{"formula": "Mo₆AlGe", "sg": "Pm-3", "xc": "HSE06", "remark": "doubtful: it includes the strain energy of another functional's geometry", "ΔE_mix vs. Pm-3n Mo₃Ge and Pm-3n Mo₃Al [meV per atom]": -11.39}